DFT results

When the tellurium-beryllium pair (Te_Sb–Be_Ga) in GaSb (charge 0, C3v symmetry, atom: the defect's Be, with 3 Sb and 1 Te as neighbours) is calculated with DFT-r2SCAN, the on-site force constant (stiffest axis, with all other atoms held) is 6.30 eV/Å², the on-site force constant (middle axis, with all other atoms held) is 6.28 eV/Å² and the on-site force constant (softest axis, with all other atoms held) is 4.15 eV/Å².
We ran DFT-r2SCAN on the hydrogen-aluminum pair (H_i–Al_La) in A-La2O3 (charge -1, Cs symmetry, atom: the defect's Al, with 4 O as neighbours) and found that its on-site force constant (stiffest axis, with all other atoms held) is 26.7 eV/Å², its on-site force constant (middle axis, with all other atoms held) is 26.3 eV/Å² and its on-site force constant (softest axis, with all other atoms held) is 19.7 eV/Å².
When a substitutional sulfur impurity at the oxygen site (S_O) in monoclinic Ga2O3 (charge 0, at a 3-fold site of O, Cs symmetry, atom: the defect's S, with 3 Ga as neighbours) is calculated with DFT-r2SCAN, the on-site force constant (stiffest axis, with all other atoms held) is 23.9 eV/Å², the on-site force constant (middle axis, with all other atoms held) is 13.8 eV/Å² and the on-site force constant (softest axis, with all other atoms held) is 10.7 eV/Å².
When the fluorine-boron pair (F_O–B_Mg) in MgO (charge +2, Cs symmetry, atom: the defect's B, with 3 O and 3 Mg as neighbours) is calculated with DFT-r2SCAN, the on-site force constant (stiffest axis, with all other atoms held) is 42.6 eV/Å², the on-site force constant (middle axis, with all other atoms held) is 40.8 eV/Å² and the on-site force constant (softest axis, with all other atoms held) is 17.5 eV/Å².
When Si on Ge's site next to interstitial Li in diamond-cubic Ge (Fd-3m) (at the measured lattice, charge +1, C2v symmetry, atom: the defect's Li, with 9 Ge and 1 Si as neighbours) is calculated with DFT-r2SCAN, the on-site force constant (stiffest axis, with all other atoms held) is 3.30 eV/Å², the on-site force constant (middle axis, with all other atoms held) is 3.17 eV/Å² and the on-site force constant (softest axis, with all other atoms held) is 3.15 eV/Å².
We ran DFT-r2SCAN on the oxygen-oxygen pair (O_As–O_As) in AlAs (charge +2, C2v symmetry, atom: the other of the defect's two O, with 3 Al as neighbours) (remark: further local modes may be missing) and found that its on-site force constant (stiffest axis, with all other atoms held) is 11.4 eV/Å², its on-site force constant (middle axis, with all other atoms held) is 10.0 eV/Å² and its on-site force constant (softest axis, with all other atoms held) is 6.14 eV/Å².
We ran DFT-r2SCAN on the hydrogen-boron pair (H_i–B_Be) in wurtzite BeO (P63mc, no. 186) (charge -4, C1 symmetry, atom: the defect's H, with 1 B as neighbours) (remark: the structure may be metastable in r2SCAN) and found that its on-site force constant (stiffest axis, with all other atoms held) is 28.8 eV/Å², its on-site force constant (middle axis, with all other atoms held) is 4.95 eV/Å², its on-site force constant (softest axis, with all other atoms held) is 2.55 eV/Å² and its harmonic zero-point energy with H less that with D is 84 meV.
When the hydrogen-carbon pair (H_i–C_N) in cubic BN (F-43m, no. 216) (charge 0, Cs symmetry, atom: the defect's C, with 1 H and 4 B as neighbours) is calculated with DFT-r2SCAN, the on-site force constant (stiffest axis, with all other atoms held) is 64.9 eV/Å², the on-site force constant (middle axis, with all other atoms held) is 46.7 eV/Å² and the on-site force constant (softest axis, with all other atoms held) is 21.4 eV/Å².